Computed values

* Ti5V2N8 [C2/m]: r²SCAN-L maximum local magnetic moment 0.77 Bohr magnetons, magnetization 0.00 T, unsigned degree of spin polarisation at E_F 0.00 %, min(E_non-FM) − E_FM -16 meV per magnetic atom
* Cr3BC [Cmcm]: r2SCAN volume per atom 9.3 Å^3/atom